According to PBE, the point defect Cu_Al× in Ag2Al2Cu (Immm, orthorhombic) (35 atoms/cell) has an average outward relaxation of the first-neighbor shell around the defect of -0.032 Å and a maximum displacement of a host atom from its unrelaxed position of 0.095 Å.
According to PBE, the point defect Ge_As in AsCu4Sb (P4mm, tetragonal) (+2.25% (001) epitaxial strain, dopant fraction 1/4) has a length of lattice vector a of 4.022 Å, a cell length c of 5.928 Å, an average bond length at the dopant site (9 nearest neighbors) of 2.697 Å and a change in average atomic volume of -0.029 %.
According to r²SCAN+SOC, a (11-20)-oriented surface of CHfNTi (R3m, rhombohedral) (4.7-Å-thick slab) has a density of electronic states g(E) within roughly 0.2 eV on either side of the Fermi level of 0.318 states/eV per atom.
At the PBEsol level, the point defect V_F× in rutile-type nickel difluoride (24-atom supercell, Ni-rich conditions) shows a formation energy E_f of 1.78 eV.
At the PBE+rVV10L level, Al12NbTa2W (Pmmm, orthorhombic) shows a density of electronic states g(E) within roughly 0.4 eV on either side of the Fermi level of 0.241 states/eV per atom.
At the PET-OMat-S (machine-learned potential) level, the point defect H_i× in C4TaZr3 (R-3m, rhombohedral) (pure-element reservoirs, 32-atom supercell) shows a formation energy E_f of 0.75 eV.
According to PBEsol+D3(BJ), the point defect P_S in Al2SSe (P-6m2, hexagonal) (1 out of 8) (remark: doubtful: it includes the strain energy of another functional's geometry) has an energy of substitution of 2.22 eV.
According to HSE06+D3(BJ), a (1 0 0)-oriented surface of Lu4OS5 (C2, monoclinic) (4.9-Å-thick slab) has a calculated energy band gap of 3.22 eV.
At the LDA level, the point defect V_N× in indium(III) nitride (InN) (36-atom supercell, In-rich conditions) (remark: doubtful: it includes the strain energy of another functional's geometry) shows a formation energy E_f of 1.67 eV.
At the PBE+D3(BJ) level, Nb2S5Te3W2 (Cm, monoclinic) shows a ΔEf of -0.75 eV atom⁻¹.
At the PBEsol+D3 level, a (11-20)-oriented surface of α-silver gallate (9.0-Å-thick slab) shows an electron affinity (EA) of 4.57 eV.
At the PBE+D3(BJ) level, the point defect Sb_Se (site 4 of 4) in Td-tungsten(IV) selenide (with 12.5% antimony) shows a length of lattice vector a of 3.303 Å, a b-axis lattice constant of 6.076 Å, a cell length c of 12.36 Å, an average bond length at the dopant site (3 nearest neighbors) of 2.809 Å and a change in average atomic volume of 0.657 %.
According to PBEsol, the (010) surface of WP2 (Cmc21) (11.1 Å film) has a surface energy per unit area of 1.71 J/m2.
According to MACE-MPA-0 (machine-learned potential), AlN4Sc2Y (P1, triclinic) has a transverse sound velocity vt of the polycrystalline aggregate of 4.979 km s⁻¹ and a Debye characteristic temperature from elastic data of 714.5 K.
According to MACE-MPA-0 (machine-learned potential), a (1 0 0)-oriented surface of HfW (Cmmm, orthorhombic) (8.3-Å-thick slab) has a surface energy per unit area of 2.10 J/m2.
According to PET-OMat-S (machine-learned potential), the point defect Li_i× in HfO8Ti3 (P2, monoclinic) (pure-element reservoirs, 24-atom supercell) has a formation energy E_f of -0.99 eV.
In the lab, VP (P63/mmc) shows a formation enthalpy of -255.2 kJ/mol, or -1.322 eV/atom (298 K, relative to red phosphorus). At the PBEsol level, NiAs-type VP (P63/mmc) shows a ΔEf of -0.91 eV atom⁻¹.
At the PBE level, a (0 0 1)-oriented surface of N3TiZr2 (I4/mmm, tetragonal) (13.5-Å-thick slab) shows a density of electronic states g(E) within roughly 0.2 eV on either side of the Fermi level of 0.373 states/eV per atom.
According to PBEsol, gadolinium orthoaluminate (GdAlO3) (C2/m, monoclinic) (remark: doubtful) has a hole effective mass mh* harmonically averaged over directions of 2.708 m0.
According to MACE-MPA-0 (machine-learned potential), a (0 1 0)-oriented surface of AuIn4PdSb4 (C222, orthorhombic) (17.7-Å-thick slab) has a surface energy per unit area of 0.30 J/m2.
At the PBE level, the point defect Sn_As in AsLi2NbO6 (R3, rhombohedral) (1 out of 4) shows a length of lattice vector a of 5.154 Å, a cell length c of 14.38 Å, an average bond length at the dopant site (6 nearest neighbors) of 2.096 Å and a change in average atomic volume of 3.238 %.
According to PBE+D3(BJ), Ba2CaB2O6 (C2/m) has a calculated min. direct gap of 4.295 eV.
According to PBEsol, the point defect C_N (site 1 of 3) in In2N5Sc3 (R-3m, rhombohedral) (with 6.67% carbon) has a length of lattice vector a of 3.244 Å, a cell length c of 38.95 Å, an average bond length at the dopant site (6 nearest neighbors) of 2.274 Å and a change in average atomic volume of 0.749 %.
According to PET-OMat-S (machine-learned potential), Fe4S7Te (R3, rhombohedral) has a B0 of 150 GPa.